Simulation summary

Crystal	Symmetry	Case	Theory	Remark	Result
interstitial oxygen in low-density amorphous InGaZnO4 (5.53 g/cm³)	-	at a site where it rests at charge 0 as a peroxide ion, with O bonded to Ga at 1.86 Å, and O bonded to Zn at 2.12 Å, Zn at 2.14 Å, In at 2.22 Å	HSE06 hybrid DFT	a learned potential made the glass; not checked against measurements, and a related check on crystals missed; a single hole may be bound too weakly; one site in one model	(0/−1) acceptor level below the conduction band 0.76 eV; (0/−1) acceptor level above the valence band 1.85 eV
intact O2 molecule in the interstitial space of amorphous In–Ga–Zn oxide (In/Ga/Zn = 2/1/2)	-	void-adjacent site whose q = 0 configuration is triplet O2 with neither O metal-bound	r2SCAN meta-GGA	a learned potential made the glass; not checked against measurements, and a related check on crystals missed; one site in one model; includes a lasting rearrangement of the glass	(0/−2) transition level below the conduction band 0.44 eV; (0/−1) acceptor level below the conduction band 0.12 eV
amorphous Ga-Zn-O (Ga:Zn = 5:1) containing one interstitial O2 molecule	-	void-adjacent site whose q = 0 configuration is triplet O2 with neither O metal-bound	DD-PBE0	a learned potential made the glass; not checked against measurements, and a related check on crystals missed; one site in one model	(0/−2) transition level below the conduction band 1.45 eV; (0/−1) acceptor level below the conduction band 1.47 eV; (−1/−2) double acceptor level below the conduction band 1.44 eV
interstitial H in a non-crystalline In-Sn-Zn mixed oxide (In:Sn:Zn = 3:1:2 by moles of metal)	-	simulation cell of 145 atoms, sample ID 2	r2SCAN meta-GGA	a learned potential made the glass; not checked against measurements; the RPA puts such levels lower in energy	thermodynamic transition level (+1/-1) below E_C (most favorable site per charge state, only hydride configurations at q = -1) -1.30 eV; depth of the thermodynamic transition level ε(+1/-1) below the CBM, using the most stable site for each charge -0.91 eV
alpha-GeSe	Pnma	Zr on Ge's site	DD-RSH-CAM	a less sure level; less sure for a partly filled d or f shell	(+1/0) donor level below the conduction band 0.10 eV
amorphous gallium zinc oxide (1:2 Ga:Zn) with one O replaced by N	-	O site, originally CN = 3 with r(O–Ga) = 1.86, 1.88 Å and r(O–Zn) = 1.96 Å	HSE06 hybrid DFT	a learned potential made the glass; not checked against measurements, and a related check on crystals missed; a single hole may be bound too weakly; one site in one model	(+1/0) donor level below the conduction band 1.59 eV; (0/−1) acceptor level below the conduction band 1.22 eV; (+1/0) donor level above the valence band 1.17 eV; (0/−1) acceptor level above the valence band 1.55 eV
H in an interstitial position in amorphous In-Ga-Sn-Zn oxide (In:Ga:Sn:Zn = 2:1:1:2)	-	simulation cell of 145 atoms, sample ID 3	DD-PBE0	a learned potential made the glass; not checked against measurements	thermodynamic transition level (+1/-1) below E_C (most favorable site per charge state, only hydride configurations at q = -1) -0.40 eV; depth of the thermodynamic transition level ε(+1/-1) below the CBM, using the most stable site for each charge 0.00 eV
2H-MoS2	P63/mmc	Na on Mo's site	DD-RSH-CAM	a lower state may be missing	(−1/−2) double acceptor level below the conduction band 0.49 eV
interstitial H in amorphous SnO2	-	156-atom sample no. 3	r2SCAN meta-GGA	a learned potential made the glass; not checked against measurements; the RPA puts such levels lower in energy	thermodynamic transition level (+1/-1) below E_C (most favorable site per charge state, only hydride configurations at q = -1) -1.38 eV; depth of the thermodynamic transition level ε(+1/-1) below the CBM, using the most stable site for each charge -0.90 eV
amorphous gallium zinc oxide (1:1 Ga:Zn) with one O replaced by N	-	O site, originally CN = 3 with r(O–Ga) = 1.86, 1.87 Å and r(O–Zn) = 1.93 Å	r2SCAN meta-GGA	a learned potential made the glass; not checked against measurements, and a related check on crystals missed; a single hole may be bound too weakly; one site in one model; the holes would rather be in the valence band	(+1/0) donor level below the conduction band 2.01 eV; (+1/0) donor level above the valence band -0.12 eV
N_O defect in a-In-Ga-Zn-O with a cation ratio of In:Ga:Zn = 2:3:1	-	O site, originally CN = 3 with r(O–Ga) = 1.81, 1.87 Å and r(O–In) = 2.25 Å	HSE06 hybrid DFT	a learned potential made the glass; not checked against measurements, and a related check on crystals missed; a single hole may be bound too weakly; one site in one model	(+1/0) donor level below the conduction band 0.63 eV; (+1/0) donor level above the valence band 1.96 eV
H_i defect in amorphous In-Si oxide, cation ratio In:Si = 5:1	-	simulation cell of 155 atoms, sample ID 6	DD-PBE0	a learned potential made the glass; not checked against measurements	thermodynamic transition level (+1/-1) below E_C (most favorable site per charge state, only hydride configurations at q = -1) -0.73 eV; depth of the thermodynamic transition level ε(+1/-1) below the CBM, using the most stable site for each charge -0.17 eV